CuSi<sub>2</sub>P<sub>3</sub> (space group Imm2, No. 44), (100) plane strained biaxially by -1% | mBEEF | cell volume per atom 17.5 Å³ per atom